Computed values

* Cl6Cs2MnPd (P4/mmm, no. 123): r2SCAN+U site magnetic moment (max.) 4.46 μ_B, magnetisation μ0M 0.00 T, absolute value of the spin polarization at EF 0.0 %, min(E_non-FM) − EFM -32 meV per magnetic atom
* Ba5PdSn2 (Fmmm, no. 69): r2SCAN mass per unit volume 5.22 g/cc, signed distance to the hull of all other phases (positive above) 64 meV per atom, cohesive energy per atom 3.26 eV atom⁻¹, density of states at the Fermi energy 0.61 per eV per atom